When Be on Al's site next to C on N's site in wurtzite AlN (space group P63mc) (charge -1, spin 1/2, about C3v symmetry, nucleus: Al with 4 N at 1.89 to 1.90 Å, 4.79 Å from the atom with the most spin, mean of 3 alike) is calculated with r2SCAN on HSE06 geometries, the ²⁷Al quadrupolar coupling constant is 0.89 MHz and the ∫(ρ↑ − ρ↓) dV over the atom's Voronoi cell is 0.005 electrons.
We ran r2SCAN on HSE06 geometries on the Ga-vacancy pair (GaAl–VAl) in corundum (alumina) (charge -1, spin 1, about C1 symmetry, nucleus: Al with 6 O at 1.89 to 1.94 Å, part of the defect, 3.74 Å from the atom with the most spin) and found that its ²⁷Al quadrupolar coupling constant is 3.60 MHz and its ∫(ρ↑ − ρ↓) dV over the atom's Voronoi cell is 0.000 electrons.